formula	symmetry	system	theory	margin from the conduction edge up to the lowest empty d level by G0W0 from HSE06 [eV]
Mg2MnF6	P-31m	start: HSE06	spin-polarised G0W0@HSE06	2.39
TiVO4	P2/c	start: HSE06	spin-polarised G0W0@HSE06	0.00